Pt₄Mo₅ [#139] / optPBE-vdW (remark: doubtful: it includes the strain energy of another functional's geometry) / E_f: -0.21 eV/atom
Sn₃Ga₃Au₄ [#156] / hybrid DFT (HSE06) / E_f: -0.16 eV/atom
ordered HfAl₂.₅Ga₀.₅ [#21] / DFT (LDA) (remark: doubtful: it includes the strain energy of another functional's geometry) / E_f: -0.41 eV/atom
CdAu₂SiSe₄ [#31] / hybrid DFT (HSE06) / E_f: -0.35 eV/atom
MgLa2Y [I-4m2] / vdW-DF-cx (remark: doubtful: it includes the strain energy of another functional's geometry) / E_f: 0.03 eV/atom
Pd₆Sc₃In₂Y [#71] / r2SCAN+D3(BJ)-ATM / E_f: -0.87 eV/atom
Hf4Te5S3 [Cm] / r2SCAN+D3(BJ) / E_f: -1.30 eV/atom
Ni₇Ca₃Si₂ [#166] / DFT (PBEsol) / E_f: -0.44 eV/atom
Pb4SnS5 [I4/m] / hybrid DFT (HSE06) / E_f: -0.52 eV/atom
ordered In₀.₆Ga₀.₄P₀.₈Sb₀.₂ [#8] / hybrid DFT (HSE06) / E_f: -0.34 eV/atom
AuPdLaCa [#216] / hybrid DFT (HSE06) (remark: doubtful: it includes the strain energy of another functional's geometry) / E_f: -0.81 eV/atom
BiAuO₂ [#11] / OFR2 (remark: doubtful: it includes the strain energy of another functional's geometry) / E_f: -0.80 eV/atom
Ag₄Au [#87] / PET-MAD-S 1.6 (machine-learned potential) / E_f: -0.04 eV/atom
RuAg2O2F4 [C2/m] / r2SCAN+rVV10 / E_f: -1.30 eV/atom
Ni₅Pd₂Pt₂ [#12] / DFT (r2SCAN) / E_f: -0.05 eV/atom
ordered NbMnRuAl₀.₂₅Ga₀.₇₅ [#215] / DFT (PBEsol) / E_f: -0.33 eV/atom